First-principles data

| Formula | Symmetry | Method | Remark | Average nearest-neighbor distance at the 6-coordinate Cr site [Å] |
|---|---|---|---|---|
| Ta2Cr2CN3 | C2/m | DFT-PBEsol | - | 2.085 |
| C₃CrTa₂ | C2/m | DFT-PBEsol | - | 2.136 |
| CrTiRu2O8 | P2/m | DFT-PBEsol | doubtful | 1.881 |
| AsCrP₂TaW | Cm | DFT (LDA) | - | 2.383 |